| compound | space group | system | method | remark | result |
|---|---|---|---|---|---|
| L12 NbRu3 | Pm-3m | Co substituting for Ru, 8.33% Co | DFT (PBEsol) | - | density of states within about 0.4 eV of the Fermi level 1.097 states/eV per atom |
| SnAgPd4 | C2/m | (100) surface, film 8.4 angstroms in thickness | r2SCAN meta-GGA | - | density of states within about 0.2 eV of the Fermi level 0.413 states/eV per atom |
| Sn2IrRhBa | P4/nmm | - | HSE06 hybrid DFT | - | density of states within about 0.2 eV of the Fermi level 0.542 states/eV per atom |
| Ni3CoFe | R3m | (11-20) surface, film 6.1 angstroms in thickness | r2SCAN meta-GGA | - | net moment 1.45 μB per atom |
| LaPb | I41/amd | (001) surface, 11.0 Å film | r2SCAN meta-GGA | - | mean distance to the nearest neighbour 3.362 Å; distance between the film's outermost nuclei 8.623 Å; shortest distance between two atoms 3.361 Å |
| Co5Cu2 | Immm | - | EAM (force field) | - | shear modulus (Hill average) 62.15 GPa; Young's modulus (Hill average) 165.4 GPa; Poisson's ratio (Hill average) 0.331; longitudinal speed of sound in a polycrystal 5.276 km/s; transverse speed of sound in a polycrystal 2.651 km/s; elastic Debye temperature 394.3 K |
| CdCN2 | R-3m | Ni substituting for Cd, 1 in 8 | GW (G0W0 from r2SCAN) | - | calculated widest gap near the Fermi level 3.372 eV; calculated gap between filled and empty levels 3.372 eV |
| TiW2Mn | P4/nmm | - | MACE-MPA-0 (machine-learned potential) | - | energy of formation -0.12 eV per atom |
| Al2BP3 | Imm2 | (100) surface, film 5.4 angstroms in thickness | mTASK | - | calculated smallest direct gap 1.134 eV |
| Al3Ga2PtSc3 | P-62m | substitutional zirconium impurity at the scandium site, site fraction 1/9 | HSE06 hybrid DFT | - | substitution energy 0.24 eV |
| AuPd8Sr3 | C2/m | neutral palladium on the strontium site (16-fold site), 36-atom supercell | r2SCAN+SOC | - | density of states within about 0.4 eV of the Fermi level 0.714 states/eV per atom |
| FeLiN | Pmn2_1 | (100) surface, film 4.3 angstroms in thickness | DFT (PBEsol) | doubtful | electron affinity 3.42 eV |
| HfZrAg | P4/nmm | Pb substituting for Ag, 1 in 8 | HSE06 hybrid DFT | doubtful: it includes the strain energy of another functional's geometry | substitution energy -0.33 eV |
| SnPb3Se3Te | P4mm | (110) surface, film 9.4 angstroms in thickness | DFT (PBEsol) | - | ionization potential 4.09 eV |
| orthorhombic lanthanum titanium trioxide | Pnma | substitutional nickel impurity at the titanium site, site fraction 1/8 | r2SCAN meta-GGA | - | spin polarisation near the Fermi level 36.88 %; net spin moment of the cell 5.77 μB; largest spin moment on one atom 1.654 μB |
| cubic tantalum carbide | - | substitutional rhodium impurity at the tantalum site, site fraction 1/16 | r2SCAN meta-GGA | - | lattice constant a 4.459 Å; mean distance from the doped site to its 6 nearest neighbours 2.236 Å; change in volume per atom -0.210 % |
| SnIrRuMg | F-43m | neutral missing ruthenium atom, 32-atom cell, chemical potentials of the pure elements | r2SCAN meta-GGA | - | defect formation energy 0.13 eV |
| AuLaAs | P3m1 | (11-20) surface, film 8.8 angstroms in thickness | HISS | - | calculated band gap 0.00 eV |
| Zr6RhSn | Pm-3 | neutral Zr-on-Sn antisite, 32-atom cell, from the pure elements | HSE06 hybrid DFT | doubtful: it includes the strain energy of another functional's geometry | defect formation energy 2.29 eV |
| HfSnSSe3 | Pm | sheet, 1 layer | r2SCAN+rVV10 | - | ionization potential 6.25 eV |
| orthorhombic beryllium silicon nitride | - | substitutional selenium impurity at the nitrogen site (site 2 of 2), site fraction 1/32 | HLE16 | - | calculated widest gap near the Fermi level 3.146 eV; calculated gap between filled and empty levels 2.108 eV |
| ordered LaZn2In0.25Ga0.75 | Fmm2 | - | r2SCAN meta-GGA | - | density 6.968 g/cm³; mean distance to the nearest neighbour 2.741 Å; lattice constant a 8.325 Å; lattice constant b 10.74 Å; lattice constant c 14.95 Å; mean distance from In to its 4 nearest neighbours 2.807 Å |
| Pb3ZnCa5 | P6_3/mcm | (11-20) surface, film 9.4 angstroms in thickness | DFT-LDA | - | work function 3.01 eV |
| zinc-blende ZnS | F-43m | Cr substituting for Zn, 1 in 16 | DFT (PBEsol) | - | substitution energy 1.80 eV |
| vanadyl molybdate | Cm | (010) surface, film 5.6 angstroms in thickness | MACE-MPA-0 (machine-learned potential) | - | surface energy 0.46 J/m² |
| KBaSb | F-43m | (110) surface, 11.5 Å film | PET-MAD-S 1.6 (machine-learned potential) | - | surface energy 0.39 J/m² |
| MnRhSe4 | P2/m | - | MS0 | - | net moment 0.46 μB per atom |
| Pd3NiSe4 | P42/m | Cr substituting for Pd (site 1 of 2), 1 in 12 | HSE06 hybrid DFT | doubtful: it includes the strain energy of another functional's geometry | substitution energy -0.42 eV |
| CoIrSrO6 | P312 | (11-20) surface, film 7.6 angstroms in thickness | DFT (PBEsol) | doubtful | electron affinity 5.66 eV |
| A15 SnTa3 | - | substitutional cadmium impurity at the tin site, x_Cd = 12.5% | SG4 | - | density of states within about 0.4 eV of the Fermi level 1.037 states/eV per atom |
| Sb4AsTe7 | P-3m1 | - | HSE06+D3(BJ) | - | energy of formation -0.06 eV per atom |
| Ga4CuCo5 | P4/mmm | - | MACE-MPA-0 (machine-learned potential) | - | elastic constant C44 112.4 GPa; Poisson's ratio (Hill average) 0.318; longitudinal speed of sound in a polycrystal 5.590 km/s; transverse speed of sound in a polycrystal 2.888 km/s; elastic Debye temperature 421.9 K |